Simulation summary

gas-phase dissociation YCl3(py)⁺ → YCl3⁺ + pyridine, py: pyridine
functional: ωB97M-V//ωB97X-D3(BJ)
remark: not checked against measurements
ΔE of dissociation at 0 K: 2.61 eV